DFT results

Crystal & Space group & System & Method & Remark & Result \\
\hline
YSc$_{2}$Sb$_{3}$ (yttrium scandium antimonide) & Immm & - & MACE-MPA-0 (machine-learned potential) & - & volume 27 Å³/atom \\
CdMnTe$_{2}$ (cadmium manganese telluride) & R3m & (11-20) surface plane, thickness t = 6.9 Å & DFT-PBE & not the ground state & net moment 1.2 μB/atom \\
YScInN3 & Imm2 & (010) surface, 9.4 Å film & DFT-PBEsol & - & electron affinity 2.7 eV \\
Cd$_{2}$YBiO$_{4}$Br$_{2}$ & Pm & - & DFT-r2SCAN & doubtful & mean electron mass 1.07 m_e \\